[r²SCAN] Ti10Al3Sb3 (space group P-62m), Cd_Sb center, 1-in-6 replacement: energy of substitution = 2.13 eV
[optPBE-vdW] MnFeSi2 (space group P4/mmm), Zn substituting for Fe, 1 in 8 (remark: doubtful: it includes the strain energy of another functional's geometry): energy of substitution = 2.20 eV
[HSE] rock-salt ZrN, Ce_Zr center, 1-in-16 replacement: energy of substitution = 0.69 eV
[vdW-DF] Sc2C (space group P-3m1), Ir_Sc center, 1-in-18 replacement (remark: doubtful: it includes the strain energy of another functional's geometry): energy of substitution = 0.54 eV
[r²SCAN] MnCo2Al (space group Fm-3m), Ir substituting for Co, 1 in 16 (remark: doubtful: it includes the strain energy of another functional's geometry): energy of substitution = -0.84 eV
[r2SCAN+SOC] MgScSe2 (space group R3m), S_Se center (site 1 of 2), 1-in-14 replacement (remark: doubtful: it includes the strain energy of another functional's geometry): energy of substitution = -0.40 eV
[SevenNet-0 (machine-learned potential)] L12 Ni3Fe, Zn_Fe center, 1-in-8 replacement: energy of substitution = -0.35 eV
[MACE-MPA-0 (machine-learned potential)] Cu2Sb-type MnAlGe, Hg_Al center, 1-in-8 replacement: energy of substitution = 1.62 eV
[GGA-PBEsol] Hf4In2BN (space group P-3m1), Si_In center, 1-in-8 replacement: energy of substitution = 0.06 eV
[r²SCAN] SrAuCuGe2 (space group I-4m2), Al substituting for Ge, 1 in 10: energy of substitution = -0.04 eV
[AM05] cubic perovskite BaMoO3, Cd_Mo center, 1-in-8 replacement (remark: doubtful: it includes the strain energy of another functional's geometry): energy of substitution = 2.56 eV
[LDA] TaCo4Al3 (space group I4/mmm), Zn substituting for Al (site 2 of 2), 1 in 12 (remark: doubtful: it includes the strain energy of another functional's geometry): energy of substitution = 0.99 eV